First-principles data

F-covered amorphous HfO2 (6.7 F atoms/nm²), reaction Hf(acac)* + F* + Sn(acac)2(g) → Hf(acac)2* + SnF(acac)(g) at a top Hf atom (originally bonded to 5 F and 1 O), simulation cell with a 1.19 nm² cross-section parallel to the surface by ωB97M-V//r2SCAN+rVV10 (remark: not checked against measurements; a state may be metastable; crowded by its periodic images; one patch of a glass that a learned potential made; the surface is metastable, as it has a lower form) => reaction energy of the ligand's uptake -0.36 eV
Sc/W co-substituted anatase TiO2 with 2 Sc and 1 W on the Ti sublattice per 8 f.u., most stable configuration found, fully relaxed cell by r2SCAN+rVV10 (remark: this method missed its lab check; these methods wrongly put other TiO2 phases below rutile) => energy relative to the rutile phase 10.0 meV per formula unit
a free-standing (011) film of 8 cation layers cut from polar orthorhombic (Pca21) ZrO2, polar axis c, with 3 H2O taken up on each face and 1 × (H⁺ taken off on the positive face and H⁺ added on the negative face) per 38 Å² cell by LDA on r2SCAN+rVV10 geometries (remark: not checked against measurements; rough, as the bare film leaves this phase) => energy change from the bare film (per cell, taking up H2O, negative if favorable) -9.085 eV
spinel CuZr2S4, r2SCAN-relaxed structure by r2SCAN + Boltzmann transport with a constant mean free path (remark: not checked against measurements) => transverse orbital magnetoresistance Δρ/ρ (averaged over three axes, with field times mean free path at 100 T nm) 0.50 %, transverse orbital magnetoresistance Δρ/ρ (averaged over three axes, with field times mean free path at 1000 T nm) 18 %, longitudinal orbital magnetoresistance Δρ/ρ (averaged over three axes, with field times mean free path at 100 T nm) 0.048 %, longitudinal orbital magnetoresistance Δρ/ρ (averaged over three axes, with field times mean free path at 1000 T nm) 1.2 %
tantalum monocarbide (TaC) (Fm-3m, cubic), diffusion of interstitial Ti by HSE06 on r2SCAN geometries (remark: not checked against measurements; a hybrid on so coarse a k-mesh is unreliable in a metal) => migration barrier (in all three dimensions) 0.77 eV
amorphous TiO2 with 4.1×10¹⁴ OH/cm², inhibitor layer of acetic acid (bound by AcOH + OH* → C2H3O2* + H2O), cell footprint 1.46 nm² by HSE06-D3(BJ)//r2SCAN+rVV10 (remark: r2SCAN+rVV10 missed its lab check on layers' densities and losses; one patch of a glass that a learned potential made) => saturation coverage (until sites run out or further molecules gain over 1.0 eV less than the first) 4.1 molecules per nm²
ion-pair production in the gas phase (e + RuH(PF3) → RuH⁺ + PF3⁻ + e) by B2GP-PLYP-D3(BJ)//ωB97X-D3(BJ) (remark: not checked against measurements; a ground state's spin is unsure) => thermochemical threshold energy at 0 K 10.77 eV
Ce-doped tetragonal HfO2 (P42/nmc) with 37.5% of the cation sites substituted, relaxed lattice parameters and positions (zero stress), one Hf20Ce12O64 SQS, no configurational averaging by r2SCAN meta-GGA (remark: the same calculation in r2SCAN+rVV10 missed its lab check; the tetragonal cell is distorted, and is tetragonal only on average) => mean static permittivity (at fixed strain) 31.2, lowest principal static permittivity (at fixed strain) 25.7, middle principal static permittivity (at fixed strain) 32.9, highest principal static permittivity (at fixed strain) 35.1
zinc-blende carborundum, substitutional Re impurity at the Si site by DD-RSH-CAM => emission width at 300 K (electron capture at charge +2) 0.45 eV
methylated amorphous SiO2 (a model of SiOCH), with 2.8 Si-CH3 and 1.4 OH per nm², (ethylcyclopentadienyl)(pyrrolyl)ruthenium adsorbed on a full inhibitor layer of bis(dimethylamino)dimethylsilane (bound by SiMe2(NMe2)2 + H* → SiC4H12N* + C2H7N; 0.7 per nm²), 1.45 nm² cell by transition-state theory on rev-vdW-DF2//r2SCAN+rVV10 (remark: not checked against measurements; one patch of a glass that a learned potential made; the slab may have a lower form; with estimated vibrations) => Arrhenius activation energy of molecular desorption (250 °C) 0.53 eV, log10 of the rate constant of molecular desorption in s⁻¹ (150 °C) 11.6, log10 of the rate constant of molecular desorption in s⁻¹ (250 °C) 12.9
(0001) surface of wurtzite CoO bearing 5.7 bridging OH groups per square nanometre, representing cobalt native oxide, reaction Ru(tmm)(CO)3 → C7H5O3Ru* + H* (by C-H scission, and then H2O leaves to the gas; Ru(tmm)(CO)3 = tricarbonyl(trimethylenemethane)ruthenium) at a full inhibitor layer of acetylacetone (enol) (bound by Hacac + OH* → C5H7O2* + H2O; 2.8 per nm²), 1.40 nm² periodic slab, gas held at 10 Pa by transition-state theory on HSE06-D3(BJ)//r2SCAN+rVV10 (remark: not checked against measurements; with estimated vibrations) => log10 of the rate constant of the reaction from the adsorbed state in s⁻¹ (250 °C) -7.0
the reaction AlClF* → AlF* + Cl* on Al-terminated Al3Ti(110) by RPBE//rev-vdW-DF2 (remark: this method puts whole depositions too far uphill) => reaction energy (each species adsorbed separately) 0.41 eV
the reaction CNH* → CN* + H* on Cu(111) by r2SCAN+rVV10//rev-vdW-DF2 (remark: the same calculation in rev-vdW-DF2 missed its lab check) => activation barrier from the adsorbed reactant 0.87 eV
a shorted capacitor of wurtzite GaN (0001) between Ti-ended TiC(111) electrodes, 8 cation planes thick, rock-salt TiC strained to fit the film, abrupt single-domain model, at the interface that the polarization points toward by r2SCAN+rVV10 (remark: not checked against measurements; the film reconstructed here) => distance from the film's outermost cations to the electrode's first plane 2.41 Å, buckling of the electrode's first plane 0.00 Å, Bader charge of the nearer half of the electrode 8.28 e/nm², mean Bader charge of the film's outermost N -1.71 e, greatest height of the film's N beyond its outermost cations 0.99 Å
aqueous conversion of [In(HO2)(OH)(H2O)4]⁺ (octahedral, singlet, ligand bound by 1 O, protonated at O) to [In(H2O2)(OH)2(H2O)3]⁺ (octahedral, singlet, ligand bound by 1 OH, protonated at O and coordinated O), balanced by liquid water; ligand, in any protonation state: peroxide by ωB97M-V/SMD//B3LYP-D4 with 12 explicit outer waters and a learned potential's vibrations (remark: not checked against measurements; unsure by about 10 kJ/mol) => standard Gibbs energy change at 25 °C 18.0 kJ/mol
ZnMe2 adsorbed on Si(111), with one H on each top Si atom, non-dissociative adsorption, θ = 0.87 nm⁻² by r2SCAN+rVV10 => deformation energy of the surface 0.00 eV, deformation energy of the adsorbate 0.00 eV, interaction energy of the deformed adsorbate and surface -0.25 eV, nonlocal dispersion term of the adsorption energy -0.18 eV
H-terminated Ge(110) (one H per surface Ge atom), etch step (*Ge)(*GeH)2GeH + HBr(g) → (*Ge)(*GeH)GeHBr + *GeH2 (HBr breaking the Ge-Ge chain bond), computational cell spanning 1.36 nm² in the surface plane by HSE06-D3(BJ)//r2SCAN+rVV10 (remark: r2SCAN+rVV10 missed its lab check on barriers) => activation barrier (from the adsorbed state) 1.79 eV, transition-state energy (relative to the separated reactants) 1.57 eV, reverse barrier 1.38 eV, overall barrier (largest rise from any state to a later one) 1.79 eV
(Ca, Zr)-codoped w-AlN with Ca on 16.7% and Zr on 16.7% of cation sites, (0001) layer biaxially strained by +1%, one quasi-random Al32Ca8Zr8N48 structure, one polar domain by r2SCAN+rVV10 (remark: not checked against measurements) => elastic constant C11 260 GPa, elastic constant C12 127 GPa, elastic constant C13 112 GPa, elastic constant C33 203 GPa, elastic constant C44 86 GPa
α-gallium(III) nitride, substitutional Sb impurity at the N site, charge +2, spin 1, about C1 symmetry, nucleus: Sb with 4 Ga at 2.44 to 2.55 Å, part of the defect and with the most spin by DD-PBE0 on HSE06 geometries (remark: the ground state is unsure; the isotropic part lacks core polarization) => isotropic ¹²¹Sb hyperfine coupling a -87.4 MHz, axial ¹²¹Sb hyperfine coupling b (A∥ = a + 2b) -206 MHz
gas-phase dissociative ionization e⁻ + ReO3Me → ReO2Me⁺ + O + 2 e⁻ by ωB97M-V//ωB97X-D3(BJ) (remark: not checked against measurements) => thermochemical threshold energy at 0 K 15.42 eV
amorphous InGaZnO_x (In/Ga/Zn molar ratio 1/3/2), Ga atom (bonded to 3 O and 1 H; to 4 O without the defect; 1.74 Å from the defect) at an O vacancy holding one H (charge +1; as H on metal; the missing O was bonded to 1 In and 2 Ga; nearest metals Ga at 1.9 Å, Ga at 1.9 Å, In at 2.7 Å, Zn at 3.4 Å and In at 3.5 Å) by r2SCAN meta-GGA (remark: not checked against measurements; a learned potential made the glass; without the cell's charged background, about 0.2 eV higher per unit of positive charge; with the core hole its sign may differ) => initial-state Ga 1s binding-energy shift (relative to its element's mean in the defect-free film) 0.95 eV, initial-state Ga 1s binding-energy shift (relative to the same atom without the defect) 0.65 eV
ZB AlN containing 4.17% gadolinium (cation basis), relaxed lattice parameters and positions (zero stress), one Al46Gd2N48 SQS, no configurational averaging by HSE06 on r2SCAN+rVV10 geometries (remark: not checked against measurements) => energy relative to the wurtzite phase 58.9 meV per formula unit
HfZrO4 (Cmmm), H on O's site, on the 4g site with 1 Hf + 2 Zr neighbours at a mean 2.10 Å by r2SCAN with HSE06 band edges + a polaron self-interaction correction (remark: the carriers may be the host's own; the host's gap may be too narrow; the carriers probably lie mostly on the host's atoms; this method missed its lab check) => transition level above valence band (+1/0) 4.48 eV, transition level below conduction band (+1/0) 0.82 eV
2H-aluminium nitride, N monovacancy, spin-polarized, total moment 1 μB at charge state 0 and 0 μB at charge state -1 by HISS + one-dimensional multiphonon theory with HSE06 coupling (remark: the spin is unsure; such values missed their lab check badly, and real capture can be far faster) => direct multiphonon capture cross-section at 300 K (electron capture at charge 0) 2.3e-16 cm²
2-atom cobalt nucleus on the surface of monolayer WSe2, lowest-lying isomer found, unreacted with the support by HSE06+D3(BJ)//r2SCAN+rVV10 (remark: the same calculation in r2SCAN+rVV10 missed its lab check; rests on an intact structure that is metastable against reacting with the surface) => binding energy per atom against isolated adatoms (positive if bound) 0.52 eV, energy to detach one atom as an isolated adatom 1.05 eV, binding energy per atom against free atoms (positive if bound) 1.40 eV
amorphous In-Ga-Zn oxide (In:Ga:Zn = 2:2:1), O atom (bonded to 3 Ga at 1.85 to 2.04 Å), defect-free, quenched sample 6 by HSE06 on r2SCAN geometries (remark: such values missed their lab check; a learned potential made the glass; the sign means little, as η is near 1) => quadrupole coupling C_Q of ¹⁷O 5.30 MHz
amorphous Ga-Zn oxide (Ga:Zn = 1:2), O atom (bonded to 1 Ga and 2 Zn; 2.92 Å from the defect) at an O vacancy holding one H (charge -1; as H on metal; the missing O was bonded to 2 Ga and 1 Zn; nearest metals Ga at 1.6 Å, Ga at 1.7 Å, Zn at 2.1 Å, Zn at 2.6 Å and Zn at 3.5 Å) by r2SCAN meta-GGA (remark: such values missed their lab check; a learned potential made the glass; metals trap two of the electrons, and in HSE06 such forms are almost never as stable as charge +1) => quadrupole coupling C_Q of ¹⁷O 5.40 MHz, field-gradient asymmetry η 0.30
a-InGaZnO4, O atom (bonded to 2 In and 1 Ga; 3.76 Å from the defect) at an O vacancy (charge 0; the missing O was bonded to 2 In and 2 Zn; nearest metals In at 1.7 Å, Zn at 1.8 Å, In at 2.4 Å, Ga at 3.0 Å and Zn at 3.5 Å) by HSE06 on r2SCAN geometries (remark: such values missed their lab check; a learned potential made the glass; includes a lasting rearrangement of the glass) => quadrupole coupling C_Q of ¹⁷O 5.22 MHz
Nb at the bcc-Mo Σ17 (530)[001] symmetric tilt grain boundary, one Mo atom replaced by solute per 0.87 nm² of GB, 1.9 Å from the boundary plane by r2SCAN meta-GGA (remark: this method missed its lab check) => segregation energy from a substitutional site in bulk Mo (negative if bound) 0.00 eV
second transition state in the aqueous cleavage of the Si-N bond of Si(NHSiH3)2F-NHSiH3 (a cluster model of silicon nitride) by HF with HCl, 3 further explicit waters, etchant at 1 mol/L, its parts already together, associative path; at this point: H transfer by ωB97M-V/SMD//B3LYP-D4 => Si-N Wiberg bond order (bond to the leaving group) 0.54, intrinsic atomic orbital charge on the central Si 1.85 e, intrinsic atomic orbital charge on the leaving N -0.93 e
ferroelectric o-phase (Pca21) Hf0.5Zr0.5O2 (001) layer between two grounded Zr-terminated ZrN (111) contacts, 8 cation planes thick, ordered alloy, rock-salt ZrN strained to fit the film, abrupt single-domain model, polarization counted from cubic fluorite, planes counted from the interface that the polarization points away from by r2SCAN+rVV10 (remark: not checked against measurements; the electrode is strained by up to 6.7%) => out-of-plane polar cation-anion offset in cation plane 2 0.24 Å, out-of-plane polar cation-anion offset in cation plane 3 0.25 Å, out-of-plane polar cation-anion offset in cation plane 4 0.25 Å, out-of-plane polar cation-anion offset in cation plane 5 0.25 Å, out-of-plane polar cation-anion offset in cation plane 6 0.24 Å, out-of-plane polar cation-anion offset in cation plane 7 0.23 Å
transition state for the gas-phase silylation reaction CrO2Cl2 + SiH4 → CrO2(SiH3)Cl + HCl, singlet pathway by ωB97X-D3(BJ) => magnitude of the imaginary frequency 701 cm-1, Cr-H distance (additional bond between the two reactants) 1.82 Å, Cr-H Mayer bond order (additional bond between the two reactants) 0.24, Cl-Si distance (additional bond between the two reactants) 2.48 Å, Cl-Si Mayer bond order (additional bond between the two reactants) 0.39, total Hirshfeld charge on the first reactant's atoms -0.11 e